Calculated properties

## low-cristobalite SiO2(101) carrying 4.9 single silanol (≡Si–OH) sites per nm², etch step (*O)SiF2(CH3) + H2O(g) → *OH + SiF2(CH3)(OH)(g) (H2O breaking the last Si-O back bond), computational cell spanning 1.63 nm² in the surface plane
HSE06-D3(BJ)//r2SCAN+rVV10 with a CCSD(T) cluster correction results
remark: r2SCAN+rVV10 missed its lab check on barriers
reaction barrier measured from the adsorbed initial state: 1.74 eV
transition state energy ETS referenced to the free reactants: 1.10 eV
E(TS) − E(adsorbed products): 1.36 eV

## uncovered (110) face of molybdenum, band of the umbrella of CH3 bonded to Ga and Mo (one mode per cell) at the reacting site after the step GaMe3 → GaMe2* + Me*, cell covering 1.1 square nanometres
rev-vdW-DF2 results
remark: such values missed their lab check in r2SCAN+rVV10; the product may have lower forms
harmonic normal-mode frequency: 1163 cm⁻¹